tetragonal BaCa<sub>3</sub>Zn<sub>4</sub> (space group P4/mmm) / DFT-r2SCAN / CIELAB lightness L*: 83 / a*: -5 / CIELAB b* (+ yellow, − blue): 4 / CIE 1976 a,b chroma: 6
hexagonal Ta<sub>2</sub>PtGa<sub>3</sub> (space group P6<sub>3</sub>/mmc) / DFT-r2SCAN / CIELAB lightness L*: 75 / a*: -1 / CIELAB b* (+ yellow, − blue): -2 / CIE 1976 a,b chroma: 2
tetragonal VMnPd<sub>2</sub> (space group P4/mmm) / DFT-r2SCAN / CIELAB lightness L*: 82 / a*: 0.00 / CIELAB b* (+ yellow, − blue): -5 / CIE 1976 a,b chroma: 5
Hf2MoZn (space group P4/mmm) / DFT-r2SCAN / CIELAB lightness L*: 73 / a*: 1 / CIELAB b* (+ yellow, − blue): 0.00 / CIE 1976 a,b chroma: 1